Calculated properties

Compound	Method	Remark	Surface exchange rate per path for the adatom at 25 °C [s⁻¹]	Surface exchange rate per path for the adatom at 100 °C [s⁻¹]	Surface exchange rate per path for the adatom at 250 °C [s⁻¹]	Surface exchange rate per path for the adatom at 400 °C [s⁻¹]
a single Au adatom on Cu(110) under 3% of biaxial tension	transition-state theory on r²SCAN+rVV10	not checked against measurements; the prefactor is assumed, and may be tenfold off	170000	4.1e+06	1.6e+08	1.2e+09